Simulation summary

α-cristobalite SiO2(101) with 4.9 single silanols per nm², band of the Si-O stretch of O bonded to Hf and Si (mixed with the Hf-O stretch of O bonded to Hf and Si; one mode per cell) at the reacting site before the step Hf-O-H* + TiCl4 → Hf-O-TiCl3* + HCl (earlier: HfCl4 binds at O-H and loses Cl as HCl, then H2O replaces the grafted group's Cl with OH, releasing HCl (three times)), 1.6 nm² cell / r2SCAN+rVV10 (remark: such values missed their lab check in r2SCAN+rVV10) / harmonic wavenumber: 1053 cm-1 / harmonic wavenumber with D in place of H: 1047 cm-1